Calculated properties

Y2Co3 [Cmce]; PBE; magnetic moment per atom 0.0 μB per atom
Rb3CuF5 [Immm]; r²SCAN (remark: the magnetic order is undecided); magnetic moment per atom 0.1 μB per atom
Ga4B9N9S4 [R-3m]; r2SCAN+rVV10; magnetic moment per atom 0.0 μB per atom
ScP [F-43m]; r2SCANh; calculated smallest direct gap 2.48 eV; crystal density 2.43 g/cm^3; vs measured: ScP (Fm-3m): band gap = 1.1 eV; ScP (NaCl type, Fm-3m): density = 3.365 g/cm³ (powder, x-ray density)
CsFeF3 [Cmmm]; r2SCAN+U; calculated smallest direct gap 3.36 eV
Na2AgSb [P63/mmc]; r2SCAN+rVV10; magnetic moment per atom 0.0 μB per atom
Cs4PdSn4 [C2/c]; PBE; E_form -0.4 eV atom⁻¹
ScTiPb [I4/mmm]; PBE; max. atomic moment 0.89 μ_B; μ_0M_s 0.24 T; magnitude of the spin polarization at the Fermi level 18 %; energy by which FM order is favored over the best competing order 1 meV per magnetic atom
CsCo2BO4 [P-62c]; a learned potential, on a structure that the potential relaxed and DFT didn't; MLIP-relaxed volume (no DFT relaxation) 14.73 A^3/atom; ΔEf with both energy and relaxation from an ML potential instead of DFT -1.839 eV atom⁻¹; MLIP energy above competing phases (MLIP-relaxed structure, no DFT relaxation) 48 meV per atom
CaIrBe [Imma]; r²SCAN; crystal density 8.37 g/cm^3; E_coh 4.66 eV atom⁻¹; Fermi-level density of states 0.52 per eV per atom
LiCl [Pa-3]; r2SCAN0; calculated smallest direct gap 8.02 eV; crystal density 1.84 g/cm^3; energy relative to competing phases 62 meV per atom; vs measured: LiCl (Fm-3m): density = 2.07 g/cm³ (theoretical density); LiCl (NaCl structure, Fm-3m): band gap = 9.4 eV
BaMn5Sb4 [I-4m2]; r2SCAN+rVV10; net magnetization after relaxing the spin orientations 0.11 T; energy of the FM state above the lowest magnetic order (collinear or noncollinear) 297 meV per magnetic atom